Calculated properties

Within SevenNet-l3i5 (machine-learned potential), Ca2CuF8 [C2/m, No. 12] (+1% biaxial strain in the (010) plane) is found to have an energy relative to the unstrained cell of 1.197 meV/atom and a mean in-plane stress, positive in tension of 1.381 GPa.

In6S7 (hexaindium heptasulfide) [P21/m, No. 11] (-0.8% uniaxial strain along [010]) was studied in DFT (r2SCAN), where its energy relative to the unstrained cell equals 0.399 meV/atom and its uniaxial stress, positive in tension equals -0.635 GPa.

Within DFT-PBEsol, Ba4Sr3MgGe4 [Pm] (on the lattice of Ba4Sr3MgSi4) (remark: doubtful: the gap is so narrow that the bands may be crossed or inverted) is found to have a computed band gap of 0.02 eV.

Hf2ZnC [P63/mmc, No. 194] was studied in DFT-PBEsol, where its energy of formation equals -0.59 eV/atom.

PtPd2Al [P4/mmm, No. 123] was studied in PET-OMat-S (machine-learned potential), where its volume equals 14.9 Å³/atom.

Within DFT (r2SCAN), Ga4AlP5 [I-4m2] (at 1.5 GPa) is found to have a change in volume of -1.628 %.

Within DFT (LDA), Al4GeO4 [Cmc21] (remark: doubtful: it includes the strain energy of another functional's geometry) is found to have an energy of formation of -2.36 eV/atom.

Within N12, BaMgAgGa [R3m, No. 160] (+1.2% uniaxial strain along [0001]) is found to have a computed band gap of 0.00 eV.

Ba2PdNiSb2 [P-6m2, No. 187] was studied in HISS (remark: doubtful: the run may have ended in a false, metastable or unconverged electronic or spin state), where its density of states within about 0.2 eV of the Fermi level equals 0.377 states/eV per atom, its spin polarisation near the Fermi level equals -17.07 % and its largest spin moment on one atom equals 0.310 μB.

Within vdW-DF3-opt2, InAl4N2As3 [I-4m2, No. 119] is found to have an energy of formation of -0.52 eV/atom.

Within rev-vdW-DF2, Sn2GeS6 [P-3m1, No. 164] is found to have a computed smallest direct gap of 0.974 eV.

Within BLYP, RuIrNi3Al5 [P4mm, No. 99] is found to have a density of states within about 0.2 eV of the Fermi level of 0.434 states/eV per atom.